## Ag<sub>2</sub>PbO<sub>2</sub> (space group C2/c)
r2SCAN results
net magnetic moment: 0.00 μB per atom

## Bi<sub>2</sub>Si<sub>2</sub>O<sub>7</sub> (space group C2/m)
r2SCAN results
net magnetic moment: 0.00 μB per atom

## Sb2Te3 (space group Pmma)
r²SCAN+D4 results
net magnetic moment: 0.00 μB per atom

## Al<sub>35</sub>P<sub>36</sub>H<sub>3</sub> (space group P3m1)
r2SCAN results
net magnetic moment: 0.00 μB per atom

## Tl<sub>2</sub>TiF<sub>6</sub> (space group P-3m1)
r²SCAN+U+rVV10 results
net magnetic moment: 0.00 μB per atom

## RbV<sub>16</sub>S<sub>4</sub> (space group Cmmm)
r2SCAN results
remark: the magnetic order is undecided
net magnetic moment: 0.02 μB per atom

## Cu<sub>16</sub>Hg<sub>8</sub>ThSi<sub>7</sub>Te<sub>32</sub> (space group P-42m)
HSEsol results
net magnetic moment: 0.00 μB per atom

## V<sub>2</sub>SiTe<sub>4</sub> (space group P-1)
r²SCAN+rVV10 results
net magnetic moment: 0.00 μB per atom

## NaCuO<sub>2</sub> (space group C2/m)
r2SCAN results
net magnetic moment: 0.00 μB per atom

## Mg<sub>2</sub>Sc<sub>2</sub>Hf<sub>2</sub>O<sub>9</sub> (space group P-3c1)
HSE06 results
net magnetic moment: 0.00 μB per atom

## tetragonal CeNbO<sub>4</sub>
r²SCAN+U results
remark: the magnetic order is undecided
net magnetic moment: 0.17 μB per atom

## Cu2ZnSnSe4 (space group I-42m)
HSE06 results
net magnetic moment: 0.00 μB per atom

## KHfZr<sub>2</sub>O<sub>2</sub>N<sub>2</sub> (space group R3m)
r2SCAN results
net magnetic moment: 0.00 μB per atom

## half-Heusler TiCoAs
r2SCAN results
net magnetic moment: 0.00 μB per atom

## La<sub>3</sub>MgN (space group Pm-3m)
r²SCAN+rVV10 results
net magnetic moment: 0.00 μB per atom

## TlPbIn<sub>9</sub>Hf<sub>3</sub>(BO<sub>3</sub>)<sub>14</sub> (space group R3)
r2SCAN results
net magnetic moment: 0.00 μB per atom